Computed values

Calculations on the (40-1) surface of WB3 [C2/m] with r2SCAN meta-GGA yield a surface energy γ of 2.28 J/m².
Calculations on a (100)-oriented surface of Pt3Bi2Se2 [I213] with r2SCAN meta-GGA yield a surface energy γ of 0.59 J/m².
Calculations on a (010)-oriented surface of GaAlTeSe [Fmmm] (same orientation, cut at a different position) with r²SCAN+D4 (remark: may be polar) yield a surface energy γ of 0.58 J/m².
With r²SCAN+rVV10, we obtain for a (123)-oriented surface of LiZnVS4 [I-4] (remark: perhaps lowered by a distortion) a surface energy γ of 0.43 J/m².
With DFT (PBE), we obtain for a (221)-oriented surface of CsCl-type MgHg a surface energy γ of 0.57 J/m².
With r2SCAN meta-GGA, we obtain for a (103)-oriented surface of HfV2 [I41/amd] a surface energy γ of 2.00 J/m².
Calculations on a (001)-oriented surface of K2Zr3Se6 [C2/m] (same orientation, cut at a different position) with DFT (PBE) yield a surface energy γ of 0.46 J/m².
Calculations on a (001)-oriented surface of Na3RhF6 [P21/c] with r²SCAN+rVV10 yield a surface energy γ of 0.66 J/m².
Calculations on a (0001)-oriented surface of AcCu3Zn2 [P6/mmm] with r2SCAN meta-GGA yield a surface energy γ of 1.16 J/m².
Calculations on a (150)-oriented surface of LaIrSi2 [Cmcm] with r2SCAN meta-GGA yield a surface energy γ of 1.35 J/m².
Calculations on the (100) surface of Y4Sn3 [I-43d] with r2SCAN meta-GGA yield a surface energy γ of 1.11 J/m².
With DFT (PBE), we obtain for a (001)-oriented surface of La2ThN3 [I4/mmm] a surface energy γ of 0.49 J/m².